First-principles data

SrBePH [P3m1] by HSE06 => calculated lowest direct band-gap energy E_dir 3.091 eV
B4 ZnO, (10-10) plane strained biaxially by +2.4%, remaining dimensions unchanged by rigid-ion Morse (force field) => minimum optical phonon frequency ω_min at the Γ point (imaginary modes negative) 109.8 cm^-1